Computed values

At the DFT-HSE06 level, FrCeCdTe3 (space group Cmcm) shows a calculated smallest direct band-gap energy E_g,dir of 2.44 eV.